Computed values

According to r2SCAN+rVV10, Rb3ThCl7 (Cm) has a Th–Cl nearest-neighbor distance of 2.72 Å and a Rb–Cl nearest-neighbor distance of 3.14 Å.
At the r2SCAN level, Sc3N2 (R-3m) shows a Sc-3d N(EF) per eV per Sc atom of 0.78 and a N-2p N(EF) per eV per N atom of 0.037.
According to r2SCAN, CsMgAlH6 (Imma) has a hole effective mass along the a axis of 0.99 m_e, a hole effective mass along [001] of 1.0 m_e and a mh* (∥ b) of 1.6 m_e.
According to r2SCAN, SrMgP3O2N5 (P21/c) has a 3p orbital population per P atom (occupied states) of 1.4, a centre of gravity of the occupied P 3p states with respect to the top of the valence band of -6.78 eV, a 2p orbital population per O atom (occupied states) of 5.2, a centre of gravity of the occupied O 2p states with respect to the top of the valence band of -4.13 eV, a 2p orbital population per N atom (occupied states) of 4.5 and a centre of gravity of the occupied N 2p states with respect to the top of the valence band of -3.41 eV.
At the r2SCAN shifted to the HSE06 gap level, BaSF (C2/m) shows a refractive index along the b axis at 589 nm of 1.87, a refractive index at 23° from [001] at a wavelength of 589 nm of 1.91 and a refractive index at 589 nm in a direction 37° from the a axis of 2.07.
At the r2SCAN level, Cu6ZnAl5 (Immm) shows an average Bader volume of Cu of 17.1 Å^3, an average Bader volume of Zn of 12.4 Å^3 and an average Bader volume of Al of 7.8 Å^3.
At the r2SCAN+U+rVV10 level, CoMnO4 (C2/m) shows a band gap pressure coefficient of -43.1 meV/GPa, a calculated bandgap volume deformation potential αV of 1.84 eV, a calculated change in the smallest direct energy gap per unit volumetric strain of 1.76 eV, a d ln M/d ln V of 0.18 and a bulk modulus of elasticity of 42.6 GPa.
At the r2SCAN level, ZnCo4Se8 (F-43m) shows a cell volume per atom of 19.2 Å³/atom.
At the HSE06 level, C13H13NO2S (P21) shows a calculated smallest direct band-gap energy Eg,dir of 3.29 eV and a calculated E_gap with SO coupling of 3.29 eV.
At the r2SCAN+U shifted to the HSE06 gap level, GaVF3 (Pm-3m) shows a direct contribution to the absorption coefficient at 589 nm of 0.54 per μm and an ideal solar cell efficiency η (thickness L = 0.5 μm, direct absorption) of 14.4 %.
At the r2SCAN+U+rVV10 level, RbTl2MnI6 (P1) shows a spin polarization P of the electric current of -7 %.
According to r2SCAN+U, Cu2Fe2Ge4O13 (P21/m) has a magnetic moment of 0.00 μB/atom.
At the r2SCAN level, NaMnZrS3 (Cmcm) shows an unscreened plasma frequency of 2.10 eV, a vF,rms of 3.82 ×10⁵ m/s, a ρλ of 45.1 ×10⁻¹⁶ Ω m², an ωp,min of 0.61 eV, a maximum Drude plasma frequency of 2.91 eV and a product of bulk resistivity and mean free path (ρ0λ) along the optimal axis of 24.2 ×10⁻¹⁶ Ω m².
At the r2SCAN+U shifted to the HSE06 gap level, GaCrSbO6 (P42nm) shows a n∞ of 2.25, an ion-clamped dielectric constant of 5.06, a 589 nm refractive index of 2.46, a static electronic birefringence of 0.058, a refractive-index anisotropy at 589 nm of 0.058 and a lowest photon energy with direct absorption coefficient α_dir ≥ 1 μm⁻¹ of 2.35 eV.
At the r2SCAN level, L21 Ni2ZrGa shows an average Bader volume of Ni of 14.2 Å^3, an average Bader volume of Zr of 12.8 Å^3 and an average Bader volume of Ga of 14.5 Å^3.
At the r2SCAN+U+rVV10 level, CoBr2·2H2O (C2/m) shows a magnitude of CQ(O) of 9.98 MHz, a highest zero-field quadrupole resonance frequency of the O nuclei of 2.84 MHz, an electric field gradient (EFG) Vzz at hydrogen nuclei of 3.77 ×10²¹ V/m², a η of the EFG at H of 0.14, a magnitude of CQ(H) of 0.260 MHz and a highest zero-field quadrupole resonance frequency of the H nuclei of 0.205 MHz.
According to r2SCAN, LaPtSi (I41md) has a volume-specific absorption cross-section σ_abs/V of a small sphere in H₂O (400–700 nm) of 19 μm²/μm³ and a volume-specific absorption cross-section σ_abs/V of a small sphere in H₂O (700–1350 nm) of 6.6 μm²/μm³.
At the r2SCAN level, Sc2NiGe3 (Cm) shows a modulus of rigidity (G) of 43.2 GPa, a tensile modulus of 114 GPa, a Poisson coefficient of 0.32, a crystal density of 6.06 g/cm^3, a bulk modulus of elasticity of 104 GPa and a universal anisotropy index A^U of 1.4.
At the r2SCAN level, Hf2MoPd (P4/mmm) shows a formation enthalpy of -0.45 eV per atom.
At the r2SCAN+rVV10 level, C32H36N8O2Tl2 (P-1) shows a formation enthalpy of -0.01 eV per atom.
At the r2SCAN+rVV10 level, Cd(NO3)(OH)·H2O (Pbca) shows an effective mass of electrons of 4.80 m_e.
At the r2SCAN level, Ni21Sb2P6 (Fm-3m) shows a density of states at the Fermi energy including spin-orbit interaction of 0.51 per eV per atom.
According to r2SCAN, Sc3Ni8Ge (R3m) has a CIE 1976 lightness of 81, a CIELAB red-green coordinate a* of 2, a color parameter b* of 0.00 and a chroma C* of 2.
According to r2SCAN, HfZr2NiAg2Al3 (Amm2) has a g(EF) of 0.42 per eV per atom.
At the r2SCAN level, YNiPt (P-62m) shows an Y-4d N(EF) per eV per Y atom of 0.51, a Ni-3d N(EF) per eV per Ni atom of 0.43 and a Pt-5d N(EF) per eV per Pt atom of 0.21.
At the r2SCAN level, La2Zn6Ge3 (P-62m) shows an average Bader volume of La of 22.5 Å^3, an average Bader volume of Zn of 16.3 Å^3 and an average Bader volume of Ge of 22.8 Å^3.
At the r2SCAN shifted to the HSE06 gap with spin–orbit coupling level, Ba2BiNbO6 (C2/m) shows a lowest photon energy with direct absorption coefficient α_dir ≥ 1 μm⁻¹ of 2.84 eV, a calculated blueshift of the absorption onset from the bandgap of 0.12 eV, a lowest photon energy with direct absorption coefficient α_dir ≥ 10 μm⁻¹ of 3.37 eV, a direct contribution to the absorption coefficient at 589 nm of 0.00 per μm and an ideal solar cell efficiency η (thickness L = 0.5 μm, direct absorption) of 6.5 %.
According to r2SCAN, ScMgPdZn (F-43m) has a 3d orbital population per Sc atom (occupied states) of 2.1, a band center ε_3d − EF of occupied Sc states of -1.84 eV, a 4d orbital population per Pd atom (occupied states) of 9.4, a band center ε_4d − EF of occupied Pd states of -3.33 eV, a 3d orbital population per Zn atom (occupied states) of 10 and a band center ε_3d − EF of occupied Zn states of -7.44 eV.
At the r2SCAN level, Ag3Zn4 (P63/m) shows a reflectance trough wavelength of 520 nm and a dip reflectivity R_dip of 56 %.
At the r2SCAN+rVV10 level, Pb3Sn2GeTe6 (C2/m) shows a cell volume per atom of 32.0 Å³/atom.
According to r2SCAN, Mg3Pd2Sn3 (Cmcm) has an electric field gradient (EFG) Vzz at palladium nuclei of -4.59 ×10²¹ V/m², a η of the EFG at Pd of 0.76, a magnitude of CQ(Pd) of 73.2 MHz and a highest zero-field quadrupole resonance frequency of the Pd nuclei of 20.2 MHz.
At the r2SCAN level, Sr2Mg12Ag5 (R-3m) shows an intensity reflection coefficient at 450 nm of 71 %, an intensity reflection coefficient at 550 nm of 72 %, an intensity reflection coefficient at 633 nm of 72 % and an intensity reflection coefficient at 650 nm of 72 %.